Calculated properties

BCsNa2O3 [#59]; r²SCAN; conduction-band effective mass along b 0.32 m₀; electron effective mass along [001] 0.49 m₀; effective mass of electrons along the crystallographic a axis 0.55 m₀
Ba3O12SrTi4 [#107]; r²SCAN; ab-plane effective electron mass 0.48 m₀; electron effective mass along [001] 12 m₀
C8H22MnSi2 [#2]; r2SCAN+rVV10; effective mass of electrons along the crystallographic a axis 1.8 m₀
CsIrNbO6 [#74]; r²SCAN; effective mass of electrons along the crystallographic a axis 0.50 m₀; electron effective mass along [001] 3.1 m₀; conduction-band effective mass along b 6.4 m₀
C10H23N2O2PS2 [#2]; r2SCAN+rVV10; electron effective mass m_e* at 12° to [101] 6.5 m₀; electron effective mass m_e* at 19° to [10−1] 9.6 m₀; m_e* at 21° from the (010) plane normal 19 m₀
Cl3FSn2 [#12]; r2SCAN+rVV10; effective mass m_n* for electrons 8° away from the a axis 0.47 m₀; conduction-band effective mass along b 0.59 m₀; electron effective mass along a direction 8° from the reciprocal axis c* 1.9 m₀
C8H14N2O7S2 [#13]; r2SCAN+rVV10; conduction-band effective mass along b 4.7 m₀
Br6CdCrRb [#149]; r2SCAN+U+rVV10; ab-plane effective electron mass 10 m₀; electron effective mass along [001] 6.5 m₀
C15H18N2O5 [P-1]; r2SCAN+rVV10; electron effective mass m_e* at 2° to [110] 6.4 m₀; effective mass m_n* for electrons 24° away from the a axis 15 m₀
scheelite-type BaMoO4 [#88]; r²SCAN; ab-plane effective electron mass 2.3 m₀; electron effective mass along [001] 23 m₀
F6MgRh [#12]; r2SCAN+rVV10; effective mass m_n* for electrons 6° away from the a axis 18 m₀; conduction-band effective mass along b 21 m₀; electron effective mass along a direction 6° from the reciprocal axis c* 24 m₀
Cs3InO3 [#14]; r2SCAN+rVV10; conduction-band effective mass along b 0.38 m₀; electron effective mass along a direction 6° from the reciprocal axis c* 0.40 m₀; effective mass m_n* for electrons 6° away from the a axis 0.44 m₀